{"formula": "Co1 Ti3 Zn2", "sg": "P4/mmm, tetragonal", "case": "Ni_Co, 1 out of 4", "xc": "revTPSS", "remark": "doubtful: the cells may be in different spin or electronic states, so their differences needn't come from the stated change", "near-Fermi-level density of states (DOS, window half-width ≈ 0.4 eV) [states/eV per atom]": 0.914, "total spin magnetic moment of the cell [Bohr magnetons]": 1.881}
{"formula": "C1 Co2 Sc1", "sg": "P6222, hexagonal", "xc": "r²SCAN", "lattice parameter a [Å]": 4.699, "unit-cell edge length c [Å]": 7.035}
{"formula": "Pt6CuSb", "sg": "P4/mmm", "case": "Zn substituting for Pt (next to 4 Cu and 8 Pt), 1 in 24", "xc": "SOGGA", "near-Fermi-level density of states (DOS, window half-width ≈ 0.4 eV) [states/eV per atom]": 0.708}
{"formula": "Co1 O4 V1", "sg": "Cmcm, orthorhombic", "xc": "PBEsol", "atomic volume [Å³ per atom]": 10.5}
{"formula": "TiMoCN", "sg": "P3", "case": "neutral C vacancy, 36-atom cell, from the pure elements", "xc": "r²SCAN", "energy of formation [eV]": -0.25}
{"formula": "La1 P1 Rh1", "sg": "P63/mmc, hexagonal", "xc": "HSE06", "theoretical Eg [eV]": 0.00, "measured": "La1 P1 Rh1 (I41md): band gap 0 eV (a metal, no gap)"}
{"formula": "Br3 Cs1 In1", "sg": "P-1, triclinic", "case": "(010)-oriented surface, 22.5 Å thin film", "xc": "r²SCAN", "theoretical Eg [eV]": 3.14}
{"formula": "In2AlAsSb2", "sg": "I-4m2", "xc": "r²SCAN", "theoretical Eg [eV]": 0.47}
{"formula": "Cu2 Ru3 Ta1 Ti4", "sg": "R3m, rhombohedral", "case": "(11-20)-oriented surface, 6.5 Å thin film", "xc": "r²SCAN", "specific surface energy [J/m2]": 2.17}
{"formula": "Al3 As4 Ga2 P1", "sg": "Imm2, orthorhombic", "xc": "HSE06", "lattice parameter a [Å]": 3.991, "lattice parameter b [Å]": 3.991, "unit-cell edge length c [Å]": 28.16, "mass density [g/cm3]": 4.080, "average nearest-neighbor distance [Å]": 2.436, "smallest interatomic separation [Å]": 2.394}
{"formula": "Cu2CdGeTe4", "sg": "I-42m", "case": "Ca substituting for Cu, 1 in 8", "xc": "PBEsol", "energy of substitution [eV]": -1.50}
{"formula": "HfZrTa4", "sg": "F-43m", "case": "neutral Hf-on-Zr antisite, 24-atom cell", "xc": "r²SCAN", "average outward relaxation of the first-neighbor shell around the defect [Å]": -0.022, "maximum host-atom displacement [Å]": 0.029}
{"formula": "C2 Ge1 Si11", "sg": "Cm, monoclinic", "xc": "r2SCAN+SOC", "near-Fermi-level density of states (DOS, window half-width ≈ 0.4 eV) [states/eV per atom]": 0.043}
{"formula": "C2 Hf4 In1 Zn1", "sg": "P-6m2, hexagonal", "case": "(11-20)-oriented surface, 8.2 Å thin film", "xc": "PBEsol", "specific surface energy [J/m2]": 2.23}
{"formula": "Co6 Fe3 Ni2 Pd4", "sg": "Cm, monoclinic", "xc": "PBEsol", "atomic volume [Å³ per atom]": 11.9}
{"formula": "Rb1 S2 Sb1", "sg": "P-1, triclinic", "case": "(010)-oriented surface, 9.2 Å thin film", "xc": "TM", "ionization potential [eV]": 4.90}